Calculated properties

Task: estimate the PET-MAD-S 1.6+D3(BJ) (machine-learned potential) result for PdPtSn<sub>2</sub>S<sub>8</sub> (space group P-1, no. 2) (under biaxial strain of +3.6% in the (100) plane, other dimensions fixed).
Answer: lowest optical phonon at the zone centre (negative if imaginary) 80.90 cm⁻¹

Q: What does DFT (LDA) give for L12 Fe<sub>3</sub>Ga (space group Pm-3m, no. 221)?
A: The lowest optical phonon at the zone centre (negative if imaginary) is 195.9 cm⁻¹.

Q: What does DFT (LDA) give for SnH<sub>4</sub> (space group C2/c, no. 15) (at a pressure of 3 GPa) (remark: doubtful: it relaxed to a cell whose proportions differ from the given one's by over 8%)?
A: The lowest optical phonon at the zone centre (negative if imaginary) is 43.72 cm⁻¹.

Q: What does PET-OMat-S+D3(BJ) (machine-learned potential) give for SrCdAsI (space group R-3m, no. 166) (under biaxial strain of +2% in the (0001) plane, other dimensions fixed)?
A: The lowest optical phonon at the zone centre (negative if imaginary) is 26.61 cm⁻¹.

Task: estimate the PET-OMat-S (machine-learned potential) result for ordered Hg<sub>0.5</sub>Cd<sub>0.5</sub>S<sub>0.5</sub>Se<sub>0.5</sub> (space group P6<sub>3</sub>mc, no. 186).
Answer: lowest optical phonon at the zone centre (negative if imaginary) 20.56 cm⁻¹

Task: estimate the SevenNet-l3i5 (machine-learned potential) result for W<sub>2</sub>CoNi (space group Pmm2, no. 25).
Answer: lowest optical phonon at the zone centre (negative if imaginary) -48.30 cm⁻¹

Q: What does SOGGA11 give for CaZrIr<sub>2</sub>Al (space group I-4m2, no. 119)?
A: The lowest optical phonon at the zone centre (negative if imaginary) is 103.5 cm⁻¹.

Q: What does Tersoff (force field) give for Ge5Si3 (space group Pm) (+3.6% biaxial strain in the (001) plane)?
A: The lowest optical phonon at the zone centre (negative if imaginary) is 110.6 cm⁻¹.